Calculations on K2SbNbO6 (P4/mmm) with PET-OMat-S (machine-learned potential) (remark: without LO-TO splitting) yield a highest zone-center phonon frequency of 740 cm⁻¹.
With DFT-PBEsol, we obtain for NbV (Cmmm) (+2.4% biaxial strain in the (010) plane, other dimensions held) (remark: doubtful: the smearing may have much effect on the result) an energy relative to the unstrained cell of 21.80 meV/atom.